Computed values

Au₃Mo₂Pd₃ (space group Pmmm, #47) (1/1 SL) was studied in EAM (force field), where its isotropic shear modulus μ (Hill approximation) equals 31.96 GPa, its Hill-averaged Young's modulus equals 89.67 GPa, its isotropic Poisson ratio (VRH) equals 0.403, its longitudinal wave velocity of the polycrystalline aggregate equals 3.754 km/s, its transverse sound velocity v_t of the polycrystalline aggregate equals 1.513 km/s and its θ_D^el equals 200.8 K.
Within WC, AuPt₃ (space group Pm3̄m, #221) (remark: doubtful) is found to have an average DOS within approximately ±0.4 eV of the Fermi level of 1.169 states/eV per atom.